Simulation summary

second transition state in the aqueous oxidation of the Si-H bond of Si(SiH3)2(OH)-H (a cluster model of silicon) by H2O2 with HF, 3 further explicit waters, etchant at 1 mol/L, its parts already together, multistep oxidation; at this point: H-O forms, Si-H breaks, O-O breaks and 3 H transfers by ωB97M-V/SMD//B3LYP-D4 => bond order (Wiberg) of the Si–H linkage to the departing fragment 0.58, q_IAO(central Si) 0.82 e, IAO charge on the leaving H -0.17 e